{"formula": "low-density a-InGaZnO4 model with ρ = 4.75 g·cm⁻³", "case": "O atom (neighbours Zn at 2.01 Å (which has 4 O), In at 2.07 Å (6 O), In at 2.16 Å (4 O); 3.63 Å from the defect) at an O vacancy holding one H (charge 0; as H on metal; the missing O was bonded to 3 In; nearest metals In at 2.3 Å, In at 2.3 Å, In at 3.0 Å, Zn at 3.2 Å and Ga at 3.2 Å)", "xc": "LAK on r2SCAN geometries", "remark": "a learned potential made the glass; this form is never the stable one in HSE06", "s-like net spin within the atom's PAW radius [electrons]": 0.008, "α minus β p-electron population in the atom's PAW sphere [electrons]": 0.089}